A Zn atom (bonded to 4 O at 1.88 to 1.99 Å) in amorphous gallium-zinc oxide (1:2 Ga:Zn) (defect-free, quenched sample 2) was studied in LAK on r2SCAN geometries (remark: such values missed their lab check; a learned potential made the glass), where its quadrupole coupling C_Q of ⁶⁷Zn equals 27.3 MHz.
Randomly placed Si vacancies in Ru2Si (Pnma) (6.2 per 100 lattice sites, or 19% of the Si sites) was studied in r2SCAN on PBEsol geometries (remark: many defects may have changed form on relaxing; a cell changed shape, which a film might not allow; not fully relaxed), where its density of states at the Fermi level equals 0.83 states/(eV atom).
Within optB88-vdW//rev-vdW-DF2, the reaction Ir(acac)(CO)* → Ir(acac)* + CO* on Si-terminated IrSi(011) (axes b < a < c) (acac: acetylacetonate) (remark: the same calculation in rev-vdW-DF2 missed its lab check; the barrier may be far too high, as the path may not begin at the reactant's lowest pose) is found to have an activation barrier from the adsorbed reactant of 1.70 eV.
Mn migration by the interstitial mechanism in 4H-SiC (P63mc) (path: the lowest for long-range travel within one plane, charge +2) was studied in r2SCAN meta-GGA (remark: the supercell may bias an open shell's anisotropy; not checked against measurements), where its migration barrier at a hydrostatic volume change of -1.5% equals 2.410 eV, its migration barrier at a hydrostatic volume change of +1.5% equals 2.320 eV, its migration barrier at -2% biaxial strain in the (001) plane equals 2.224 eV, its migration barrier at +2% biaxial strain in the (001) plane equals 2.473 eV, its migration barrier at -1% strain under uniaxial stress along [100] in the most favourable orientation equals 2.311 eV and its migration barrier at +1% strain under uniaxial stress along [100] in the most favourable orientation equals 2.373 eV.